| Compound | Case | Method | Remark | ΔE$_f$ at a hydrostatic volume change ΔV/V$_0$ = -1.5% [meV] | ΔE$_f$ at a hydrostatic volume change ΔV/V$_0$ = +1.5% [meV] | E$_f$(ε) − E$_f$(0) for biaxial strain ε = -2% in the (001) plane [meV] | E$_f$(ε) − E$_f$(0) for biaxial strain ε = +2% in the (001) plane [meV] | Formation energy change ΔE$_{form}$ (uniaxial stress ∥ [100], -1% strain) [meV] | Formation energy change ΔE$_{form}$ (uniaxial stress ∥ [100], +1% strain) [meV] |
|---|---|---|---|---|---|---|---|---|---|
| α-MoSi$_2$ | substitutional Sb on the Mo site ($\mathrm{Sb_{Mo}}$) | PBEsol | not checked against measurements | 310 | -312 | 686 | -849 | 124 | -158 |